Calculated properties

Ba2SiO4 in I4/mmm was studied in PBEsol, where its calculated minimum vertical band gap equals 3.214 eV. Within HSE06, Y2Se3 in C2/m (+3% biaxial (001) strain at constant perpendicular cell length) is found to have a calculated minimum vertical band gap of 2.564 eV, an energy relative to the unstrained structure of 16.30 meV atom⁻¹ and an average in-plane stress (tensile positive) of 2.812 GPa. KLiCdS2 in P3m1 was studied in HSE06, where its calculated minimum vertical band gap equals 2.728 eV. Within HSE06, MgCdZnO3 in P3m1 (10 GPa) is found to have a calculated minimum vertical band gap of 1.928 eV. zinc blende ZnSe (uniaxial strain ε = -1.5% along [001]) was studied in PBE0-1/3, where its calculated minimum vertical band gap equals 3.651 eV. When unstrained ZnSe (sphalerite, F-43m) is measured, the band gap is 2.58 eV (at Γ). SnZrSSe3 in P3m1 was studied in HSE06+D3(BJ), where its calculated minimum vertical band gap equals 1.880 eV. CsLaTe2 in R3m (uniaxial strain ε = +2.4% along [11-20]) was studied in DSH, where its calculated minimum vertical band gap equals 3.365 eV. Within HSE06+D3(BJ), 3R-MoSe2 in R3m (uniaxial strain ε = -1.6% along [0001]) is found to have a calculated minimum vertical band gap of 1.895 eV. As measured, unstrained MoSe2 (P63/mmc) has a smallest direct gap of 1.57 eV (300 K, A exciton transition energy, exciton binding not added). Within HSE06, Sc2InGaN4 in R3m (uniaxial strain ε = +1.6% along [0001]) is found to have a calculated minimum vertical band gap of 2.535 eV. AgGaC4P2N2 in Cmm2 was studied in DD-PBE0, where its calculated minimum vertical band gap equals 5.910 eV. Within r2SCAN+D3(BJ)-ATM, InSb3SeTe5 in R3m is found to have a calculated minimum vertical band gap of 0.368 eV. In2O3 in C2/m was studied in GW (G₀W₀@r2SCAN), where its calculated minimum vertical band gap equals 2.419 eV. In the lab, In2O3 (cubic, Ia-3) shows a band gap of 2.8 eV (direct). Within GW (G₀W₀@r2SCAN), H in Pa-3 (4 GPa) is found to have a calculated minimum vertical band gap of 14.72 eV. When H2 (solid, P63/mmc) at ambient pressure is measured, the optical gap is 11.1 eV (solid hydrogen, absorption edge, approximate). SnSi3 in Cmcm was studied in LDA, where its calculated minimum vertical band gap equals 0.365 eV. Rb3Ag2AuCl6 in C2/m was studied in rev-vdW-DF2, where its calculated minimum vertical band gap equals 3.308 eV. tellurantimony (Sb2Te3) (+2.4% [11-20]/[0001] shear strain) was studied in r2SCAN+D3(BJ), where its calculated minimum vertical band gap equals 0.298 eV. Within r2SCAN+rVV10, CaAl2O4 in P2_1/m ((001)-plane biaxial strain: -1.6%) is found to have a calculated minimum vertical band gap of 5.711 eV. In3Al2P4Bi in R3m was studied in HSE06, where its calculated minimum vertical band gap equals 0.339 eV. YTlSTe in R3m was studied in optB86b-vdW, where its calculated minimum vertical band gap equals 2.097 eV. In2GaAlO6 in P-6m2 (5 GPa) was studied in PBE0-1/3, where its calculated minimum vertical band gap equals 5.587 eV. SrP4 in P2_1/c was studied in SCAN0, where its calculated minimum vertical band gap equals 2.177 eV. MgZnHg4Se4Te2 in Cm (at 8 GPa) was studied in HSE06, where its calculated minimum vertical band gap equals 1.375 eV. Ba2RhTaO6 in Fm-3m was studied in PBE0-1/3, where its calculated minimum vertical band gap equals 4.827 eV. Within DD-r2SCANH+SOC, Zr4Se7S in Cm is found to have a calculated minimum vertical band gap of 1.004 eV.